Calculated properties

According to PBE, ordered Al0.5Ga0.5P (P-4m2) ((3+3) SL) has a volume per atom of 20.9 Å³ per atom.

According to PBEsol+D3(BJ), a freestanding sheet of indium monoselenide has an ionization potential of 5.83 eV.

At the PBE level, Li4TiS4 (I-42m) shows a formation energy of -1.35 eV/atom.

At the PBE level, TiSnO4 (Cmmm) (1 + 1 superlattice) shows an average distance from Ti to its 6 nearest neighbors of 1.989 Å.

According to GLLB-SC, Cd2Zn2SeTe3 (Pmm2) has an electron effective mass of 0.08 m0.

According to PBE, GaAlNP (Pm) ((1+1) SL) has a formation energy of -0.43 eV/atom.

At the WC level, Co2Fe (P-6m2) shows a net magnetization of 1.84 μB/atom.

At the r2SCAN+D3(BJ) level, CuSrBaO2Te (P4mm) ((1+1) SL) shows an electronic DOS in a window of about ±0.4 eV centered on the Fermi energy of 0.275 states/eV per atom.